First-principles data

Q: What does r2SCAN+rVV10 give for the reaction N-H* + Ge(OEt)4 → N-Ge(OEt)3* + EtOH (first ligand exchange) on β-Si3N4(0001) slab with 6.0 NH2 and 6.0 NH surface sites per nm² (1.50 nm² supercell)?
A: The length of the new germanium–nitrogen bond in the reaction product is 1.79 Å.